Simulation summary

compound & theory & remark & result \\
\hline
one V adatom on free-standing monolayer 1H-MoS2 with one Mo replaced by Re & RPBE on r2SCAN+rVV10 geometries & not checked against measurements; a trap on the path costs more to leave; assumes that the spin changes freely & trans-sheet penetration energy barrier measured from the as-landed position 1.22 eV \\
one cesium atom on an unsupported GaSe monolayer with one selenium vacancy on the upper side & HSE06+rVV10 on r2SCAN+rVV10 geometries & not checked against measurements; may not be converged & out-of-plane diffusion barrier across the sheet from the top side, from the landing site 4.88 eV; bottom-to-top penetration barrier (E_b) from the as-landed adsorbed state 4.79 eV \\